crystal  system  method  remark  result
(101)-oriented α-cristobalite SiO2 with surface Si–H species at an areal density of 4.9 nm⁻²  reaction Ru(PhEt)(Et-chd) → RuC16H22(H)* (in which its Ru-C bond parts, with what it took from the surface in brackets; Ru(PhEt)(Et-chd) = (1-ethyl-1,4-cyclohexadiene)(ethylbenzene)ruthenium), cell footprint 1.63 nm², gas pressure set to 10 Pa  transition-state theory on HSE06-D3(BJ)//r2SCAN+rVV10  r2SCAN+rVV10 missed its lab check on sticking probabilities; a lower path may exist; with estimated vibrations  decadic logarithm of the rate coefficient in s⁻¹ for reaction out of the adsorbed state at 250 °C -3.1
TiN(111), with a full layer of O in the places of the next N, and H on one O in three  reaction O-H* + Hf(OtBu)4 → O-Hf(OtBu)3* + tBuOH (Hf(OtBu)4 = tetrakis(tert-butoxo)hafnium), 1.62 nm² cell, gas at 10 Pa  transition-state theory on rev-vdW-DF2//r2SCAN+rVV10  this method missed its lab check on sticking probabilities; a lower, reacted state exists; no saddle was found  lg(r_net / s⁻¹) per site, competing pathways excluded, T = 150 °C 4.0; lg(r_net / s⁻¹) per site, competing pathways excluded, T = 250 °C 2.2; lg(r_net / s⁻¹) per site, competing pathways excluded, T = 350 °C 0.4; lg(r_net / s⁻¹) per site, competing pathways excluded, T = 450 °C -0.9
bare W(110)  reaction Al(iBu)3 → Al(iBu)2* + iBu* (Al(iBu)3 = triisobutylaluminium) at a full inhibitor layer of butanethiol (bound by BuSH → C4H9S* + ½ H2; 6.1 per nm²), 1.48 nm² cell, gas at 10 Pa  transition-state theory on optB88-vdW//r2SCAN+rVV10  not checked against measurements; from a constrained structure, not a true saddle; with estimated vibrations  decadic logarithm of the rate coefficient in s⁻¹ for reaction out of the adsorbed state at 250 °C -100.1
bare Cu(111)  reaction RuO4 → RuO3* + O* at a full inhibitor layer of octylphosphonic acid (bound by OctPO3H2 → PC8H18O3* + ½ H2; 5.4 per nm²), 1.48 nm² cell, gas at 10 Pa  transition-state theory on r2SCAN+rVV10  not checked against measurements; a higher saddle may lie on the way; the inhibitors move aside, over an unknown barrier; with estimated vibrations  log10 of the pre-exponential factor for the reaction from the adsorbed state in s⁻¹ at 250 °C 11.6; decadic logarithm of the rate coefficient in s⁻¹ for reaction out of the adsorbed state at 250 °C 0.1
amorphous HfO2 with 6.7 OH per nm²  reaction Hf(NO3)4 → Hf(NO3)3* + NO3* at a full inhibitor layer of (dimethylamino)trimethylsilane (bound by SiMe3(NMe2) + H* → SiC3H9* + C2H7N; 2.5 per nm²), 1.19 nm² cell  optB88-vdW//r2SCAN+rVV10  not checked against measurements; one patch of a glass that a learned potential made; the top may be a constrained point on the way into the layer; the top of the way in, as none of the reaction's own was located  saddle-point energy relative to the isolated reactants -0.26 eV; change in transition-state energy on inhibition, inhibited minus uninhibited, most favourable site on each surface 1.85 eV
bare Mo(110)  reaction AlCl3 → AlCl* + Cl* + Cl* at a full inhibitor layer of aniline (bound by aniline → C6H6N* + ½ H2; 2.6 per nm²), less one molecule per cell,, 1.54 nm² cell, gas at 10 Pa  transition-state theory on rev-vdW-DF2//r2SCAN+rVV10  not checked against measurements; with estimated vibrations  decadic logarithm of the rate coefficient in s⁻¹ for reaction out of the adsorbed state at 250 °C 9.2
clean (0001) surface of ruthenium  reaction C4H11O3Si* + H2O → Si(nBu)(OH)3 + OH* at a full inhibitor layer of butyltrihydroxysilane (bound by Si(nBu)(OH)3 → SiC4H11O3* + ½ H2; 5.1 per nm²), cell footprint 1.57 nm², gas pressure set to 10 Pa  transition-state theory on r2SCAN+rVV10  this method missed its lab check on layers' densities and losses; a lower path may exist; an upper limit  lg of the reactive collision probability at the surface at 250 °C -8.7
clean (111) surface of platinum  tricarbonyl(trimethylenemethane)ruthenium adsorbed on a full inhibitor layer of butylphosphonic acid (bound by BuPO3H2 → PC4H10O3* + ½ H2; 4.8 per nm²), cell footprint 1.67 nm², gas pressure set to 10 Pa  transition-state theory on optB88-vdW//r2SCAN+rVV10  not checked against measurements; with estimated vibrations  log10 of the fractional coverage of physisorbed or chemisorbed intact molecules in equilibrium with the gas at 250 °C, not counting reactions -10.0